Calculated properties

## BiInCs2I6(10-10) surface (R-3), 10.2 Å slab
r²SCAN+D3(BJ) results
calculated minimum direct energy gap: 1.181 eV

## La4SnAsS2 (P2/m), Pb substituting for As, 1 in 4
r2SCAN results
substitution energy: 2.42 eV

## PdAu3 (P63/mmc), Co substituting for Pd, 1 in 6
AM05 results
remark: doubtful: it includes the strain energy of another functional's geometry
substitution energy: 1.19 eV

## BiMgO3(11-20) surface (R-3), 5.6 Å slab
HSE06 results
surface energy: 0.44 J m-2

## Pt8Mn (I4/mmm), Co_Pt (next to 1 Mn and 11 Pt), 1 out of 24
PBEsol results
remark: doubtful
net spin magnetic moment per cell: 14.99 Bohr magnetons

## Ga3V5(100) surface (I-4m2), 9.1 Å slab
HSE06 results
DOS within ~0.2 eV of E_F: 0.493 states/eV per atom

## K2Mg2AsBi (P4mm)
PET-OMat-S (machine-learned potential) results
polycrystalline shear modulus in the Voigt-Reuss-Hill approximation: 14.44 GPa
isotropic Young's modulus in the Voigt–Reuss–Hill (VRH) scheme: 35.51 GPa
elastic stiffness constant C11: 51.01 GPa
elastic stiffness constant C12: 7.21 GPa
elastic stiffness constant C13: 12.42 GPa
elastic stiffness constant C33: 32.78 GPa

## Cr2FeSe4 (C2/m)
mBEEF results
net spin moment: 1.14 μB per atom